DFT results

r2SCAN meta-GGA run on ScZr3N5 [P2_1/m] finished: theoretical band gap = 0.69 eV